Calculated properties

| formula | system | theory | remark | result |
|---|---|---|---|---|
| nitrogen-on-oxygen substitutional defect in InGaZnO4 (amorphous, low density, 5.24 g/cm³) | at an O site originally bonded to Ga at 1.91 Å, Zn at 1.95 Å, In at 2.17 Å | DFT-HSE06 | a learned potential made the glass; not checked against measurements, and a related check on crystals missed; a single hole may be bound too weakly; one site in one model | correlation energy U including structural relaxation 0.69 eV |
| O-vacancy defect near the SiO2/Si(001) interface, structure 3 | 2.7 Å into the amorphous SiO2 from interface 1, at a site bonded to 2 Si | DFT-HSE06 | one site in one model; not converged with the cell's size; this method missed its lab check | effective correlation energy U (negative for negative-U behavior), charge state +1 -3.25 eV |
| O2 as a molecular interstitial in an amorphous oxide with cation composition Ga:Zn = 1:1 | at a site beside a void where it rests at charge 0 as a triplet O2 molecule, with O bonded to Zn at 2.46 Å, and O bonded to no metal | DD-PBE0 | a learned potential made the glass; not checked against measurements, and a related check on crystals missed; one site in one model | correlation energy U including structural relaxation -0.24 eV |
| O at an interstitial site in amorphous In-Ga oxide (In:Ga = 1:2 at. ratio) | at a site where it rests at charge 0 as a peroxide ion, with O bonded to Ga at 1.83 Å, In at 2.26 Å, and O bonded to In at 2.14 Å, In at 2.45 Å | HSE06 (relaxed in HSE06) | a learned potential made the glass; not checked against measurements, and a related check on crystals missed; one site in one model; includes a lasting rearrangement of the glass | correlation energy U including structural relaxation -0.62 eV |
| near-interfacial V_O in an amorphous Al2O3/InGa3Zn2O8 bilayer, both layers amorphous | 1.6 Å into the amorphous InGa3Zn2O8 from interface 2, at a site bonded to 1 Ga + 2 Zn | DFT-HSE06 | one site in one model; includes a wider rearrangement of the stack; a lower structure may be missing; this method missed its lab check | effective correlation energy U (negative for negative-U behavior), charge state +1 -2.01 eV |
| interstitial H near the interface of pseudomorphic Si0.5Ge0.5 on Si(001) | 0.0 Å into the Si from interface 1, bonded to 1 Ge + 1 Si at charge +1, bonded to 1 Si at charge -1 | TASK | one site in one model; the same calculation in HSE06 missed its lab check | effective correlation energy U (negative for negative-U behavior), charge state 0 -0.36 eV |
| O at an interstitial site in amorphous Ga-Zn oxide (Ga:Zn = 2:1 at. ratio) | at a site where it rests at charge 0 as a peroxide ion, with O bonded to Zn at 1.94 Å, Ga at 2.20 Å, and O bonded to Ga at 1.90 Å, Zn at 2.00 Å | DFT-HSE06 | a learned potential made the glass; not checked against measurements, and a related check on crystals missed; a single hole may be bound too weakly; one site in one model | correlation energy U including structural relaxation -0.89 eV |
| Si DB backed by three C atoms near the 4H-SiC(11-20)/SiO2 interface | 0.8 Å into the 4H-SiC from interface 1 | DFT-r2SCAN | one site in one model; the same calculation in HSE06 failed its lab check | effective correlation energy U (negative for negative-U behavior), charge state 0 1.31 eV |
| N_O defect in a-Ga-Zn-O (Ga/Zn = 1/2) | at an O site originally bonded to Zn at 1.96 Å, Zn at 1.97 Å, Zn at 1.99 Å, Zn at 2.00 Å | DD-PBE0 | a learned potential made the glass; not checked against measurements, and a related check on crystals missed; a single hole may be bound too weakly; one site in one model | correlation energy U including structural relaxation 1.08 eV |
| near-interface V_O, amorphous HfO2 on 1L MoS2 | 5.2 Å into the amorphous HfO2 from interface 1, at a site bonded to 4 Hf | TASK | one site in one model; a nearby site is lower; a lower state of another sort isn't counted; not converged with the cell's size; a lower structure may be missing; the same calculation in HSE06 missed its lab check | effective correlation energy U (negative for negative-U behavior), charge state +1 -0.68 eV |
| V_N near the SiO2/GaN interface on the polar faces of GaN | 5.9 Å into the GaN from interface 2, the N face, (000-1), of GaN against SiO2, at a site bonded to 4 Ga | TASK | one site in one model; not converged with the cell's size; an unsure charge correction; the same calculation in HSE06 missed its lab check | effective correlation energy U (negative for negative-U behavior), charge state +2 -0.44 eV |
| Ga vacancy near the interface of Al2O3 on GaN(0001) | 6.1 Å into the GaN from interface 1, the Ga face, (0001), of GaN against Al2O3, at a site bonded to 4 N | DFT-r2SCAN | one site in one model; a broken-symmetry spin state; the same calculation in HSE06 missed its lab check | effective correlation energy U (negative for negative-U behavior), charge state 0 0.91 eV |
| hydrogen interstitial close to the amorphous SiO2/amorphous InGaZnO4 interface | 4.0 Å into the amorphous InGaZnO4 from interface 2, bonded to 1 O at charge +1, bonded to 1 Ga at charge -1 | DFT-HSE06 | one site in one model; its depth differs with its charge; this method missed its lab check | effective correlation energy U (negative for negative-U behavior), charge state 0 -4.28 eV |
| near-interfacial V_O in an amorphous Al2O3/In3GaZn2O8 bilayer, both layers amorphous | 5.2 Å into the amorphous Al2O3 from interface 1, at a site bonded to 4 Al | DFT-HSE06 | one site in one model; a nearby site is lower; a lower state of another sort isn't counted; a lower structure may be missing; this method missed its lab check | effective correlation energy U (negative for negative-U behavior), charge state +1 -0.73 eV |
| trivalent Si center back-bonded to two Si atoms and one O atom near the interface of Si(001)/SiO2/Hf0.5Zr0.5O2 | 0.6 Å into the Si from interface 1, the upper (001) face of Si against SiO2 | HISS | one site in one model; the same calculation in HSE06 failed its lab check | effective correlation energy U (negative for negative-U behavior), charge state 0 1.18 eV |
| a-In-Ga-Zn-O (In:Ga:Zn = 3:1:2) containing an O_i defect | at a site where it rests at charge 0 as a peroxide ion, with O bonded to Ga at 1.86 Å, In at 2.27 Å, and O bonded to Zn at 2.02 Å, In at 2.32 Å | DFT-r2SCAN | a learned potential made the glass; not checked against measurements, and a related check on crystals missed; a single hole may be bound too weakly; one site in one model | correlation energy U including structural relaxation -0.51 eV |